Calculated properties

low-density amorphous InGaZnO4 (5.53 g/cm³), O atom (bonded to 1 Ga and 2 Zn; 1.74 Å from the defect) at interstitial H (charge +1; as a hydroxyl; nearest metals Zn at 2.5 Å, In at 2.6 Å, Zn at 2.6 Å, Ga at 2.7 Å and Zn at 2.9 Å); r²SCAN (remark: not checked against measurements; a learned potential made the glass; the structure isn't a minimum in HSE06; includes a lasting rearrangement of the glass; without the cell's charged background, about 0.2 eV higher per unit of positive charge; with the core hole its sign may differ); initial-state O 1s binding-energy shift (relative to its element's mean in the defect-free film): 0.14 eV; initial-state O 1s binding-energy shift (relative to the same atom without the defect): 0.53 eV